formula & space group & system & theory & remark & result \\
\hline
Co$_4$Fe$_3$MnP$_4$ & Pm & - & DFT (PBEsol) & - & density 7.633 g/cm³; mean distance to the nearest neighbour 2.175 Å; lattice constant a 5.639 Å; lattice constant b 3.462 Å; lattice constant c 6.487 Å; β of the conventional cell 90.07 ° \\
Sb₂SSeTe & #6 & 2D sheet, 3-layer-thick film & r2SCAN+D3(BJ) & doubtful & ionization potential 4.55 eV \\